Calculated properties

Ni₇Mo₂ [C2/m] / r2SCAN meta-GGA / mean bond length between the Mo site and its 16 nearest neighbours: 2.752 angstrom
NiCoCr₆Mo₂Nb₂ [P2/m] / r2SCAN meta-GGA / mean bond length between the Mo site and its 16 nearest neighbours: 2.830 angstrom